r²SCAN+rVV10 gives the orthorhombic CuZnSeCl (001) surface (No. 59) (remark: the crystal distorts in a learned potential) an ionization potential (semilocal DFT) of 5.03 eV and a semi-local DFT electron affinity (EA) of 4.60 eV.
DFT-r2SCAN gives the monoclinic Tl2Nb4O11 (100) surface (No. 11) (against: water) an ionization potential (semilocal DFT) of 5.91 eV and a semi-local DFT electron affinity (EA) of 3.22 eV.
r²SCAN+rVV10 gives the (100) surface of HgInAlS4 (I-4) (remark: a learned potential puts a cut that couldn't be used 0.06 J/m² lower) an ionization potential (semilocal DFT) of 7.12 eV and a semi-local DFT electron affinity (EA) of 4.93 eV.
r²SCAN+rVV10 predicts that the orthorhombic Ra2VO2N2H (001) surface (No. 62) has an ionization potential (semilocal DFT) of 3.70 eV and a semi-local DFT electron affinity (EA) of 0.34 eV.
r²SCAN+rVV10 gives the tetragonal SrCu2O2 (100) surface (No. 141) (against: GaAs) an ionization potential (semilocal DFT) of 3.81 eV and a semi-local DFT electron affinity (EA) of 1.77 eV.
r²SCAN+rVV10 predicts that the trigonal Li2MgO2 (0001) surface (No. 164) has an ionization potential (semilocal DFT) of 3.67 eV and a semi-local DFT electron affinity (EA) of -2.25 eV.
r²SCAN+rVV10 gives the triclinic Pt4Br5F11 (100) surface (No. 1) (remark: from the mean of two unlike faces) an ionization potential (semilocal DFT) of 7.84 eV and a semi-local DFT electron affinity (EA) of 6.48 eV.
r²SCAN+rVV10 predicts that the triclinic BiSb3O4(AsO4)4 (100) surface (No. 1) (atoms: as cut) has an ionization potential (semilocal DFT) of 7.71 eV and a semi-local DFT electron affinity (EA) of 5.54 eV.
r²SCAN+rVV10 predicts that the orthorhombic CsSrSb (100) surface (No. 62) (remark: edges about 0.3 eV deeper on a face of like energy) has an ionization potential (semilocal DFT) of 2.52 eV and a semi-local DFT electron affinity (EA) of 0.66 eV.
r²SCAN+rVV10 gives the hexagonal ordered Rb0.5K0.5Se (11-20) surface (No. 189) (remark: from the mean of two faces 0.3 eV apart; about 0.9 eV more on a face of like energy) an ionization potential (semilocal DFT) of 2.98 eV and a semi-local DFT electron affinity (EA) of 1.82 eV.
DFT-r2SCAN predicts that the monoclinic ThHfO4 (010) surface (No. 15) (against: InP) (remark: about 0.9 eV less on a face of like energy) has an ionization potential (semilocal DFT) of 7.60 eV and a semi-local DFT electron affinity (EA) of 2.42 eV.
r²SCAN+rVV10 predicts that the monoclinic Cs2CaZrO4 (100) surface (No. 13) has an ionization potential (semilocal DFT) of 1.90 eV and a semi-local DFT electron affinity (EA) of -1.16 eV.
r²SCAN+rVV10 predicts that the trigonal CsMg2SbTe (01-12) surface (No. 164) has an ionization potential (semilocal DFT) of 3.38 eV and a semi-local DFT electron affinity (EA) of 2.18 eV.
r²SCAN+rVV10 predicts that the orthorhombic LiTlZn2O4 (110) surface (No. 31) has an ionization potential (semilocal DFT) of 6.29 eV and a semi-local DFT electron affinity (EA) of 5.54 eV.
DFT-r2SCAN predicts that the monoclinic ordered Ga0.5Al1.5O3 (100) surface (No. 12) has an ionization potential (semilocal DFT) of 7.02 eV and a semi-local DFT electron affinity (EA) of 2.49 eV.
r²SCAN+rVV10 predicts that the orthorhombic Mg2CdTe3 (001) surface (No. 58) has an ionization potential (semilocal DFT) of 5.81 eV and a semi-local DFT electron affinity (EA) of 3.48 eV.
r²SCAN+rVV10 gives the trigonal Na2ThN2 (0001) surface (No. 164) an ionization potential (semilocal DFT) of 1.65 eV and a semi-local DFT electron affinity (EA) of -0.63 eV.
r²SCAN+rVV10 gives the (100) surface of InClF2 (P-1) an ionization potential (semilocal DFT) of 8.75 eV and a semi-local DFT electron affinity (EA) of 4.64 eV.
r²SCAN+rVV10 predicts that the trigonal InAlTeO6 (0001) surface (No. 149) (remark: about 0.7 eV less on a face of like energy) has an ionization potential (semilocal DFT) of 8.14 eV and a semi-local DFT electron affinity (EA) of 5.37 eV.
DFT-r2SCAN gives the orthorhombic Cs2MgO2 (010) surface (No. 72) an ionization potential (semilocal DFT) of 1.81 eV and a semi-local DFT electron affinity (EA) of -0.75 eV.
r²SCAN+rVV10 predicts that the monoclinic CrSnO4F2 (001) surface (No. 12) has an ionization potential (semilocal DFT) of 9.89 eV and a semi-local DFT electron affinity (EA) of 7.34 eV.
r²SCAN+rVV10 predicts that the monoclinic Cs2BeI4 (10-1) surface (No. 11) (remark: edges about 0.8 eV deeper on a face of like energy) has an ionization potential (semilocal DFT) of 5.34 eV and a semi-local DFT electron affinity (EA) of 0.81 eV.
r²SCAN+rVV10 gives the (0001) facet of trigonal LiBiF6 (lithium hexafluorobismuthate) (No. 147) (remark: about 1.0 eV less on a face of like energy) an ionization potential (semilocal DFT) of 10.97 eV and a semi-local DFT electron affinity (EA) of 9.74 eV.
DFT-r2SCAN gives the monoclinic Sr2Cu2MgZrSe6 (10-1) surface (No. 14) (against: TiO2) (remark: about 1.0 eV more on a face of like energy) an ionization potential (semilocal DFT) of 4.19 eV and a semi-local DFT electron affinity (EA) of 3.40 eV.